First-principles data

compound  symmetry  case  theory  calculated energy band gap [eV]
rhombohedral ordered In0.75Ga0.25Se0.5S0.5  R3m, no. 160  biaxially strained by -1% in the (0001) plane  HSE06+D3(BJ)  1.70